Calculated properties

When Ru growth on Ru(10-11) by thermal ALD, half-cycle A: Ru(chd)(CO)3, half-cycle B: CH3OH (doses: 10 Pa for 2 s then 100 Pa for 10 s, with 5 s purges, chd: 1,3-cyclohexadiene) is calculated with a mean-field microkinetic model on rev-vdW-DF2 (worse than guessing on published processes) (remark: this model missed its lab check; the precursor already loosens a ligand as it lands; the model has no sink for the precursor's carbon, so any that stays limits growth; by-products leave only because the model's crowding weakens their binding; unlimited, CVD-like growth from an endless supply of gas, with solid C favoured; not yet steady), the net per-cycle Ru growth at 200 °C is 670 atoms/nm² and the net per-cycle Ru growth at 300 °C is 1400 atoms/nm².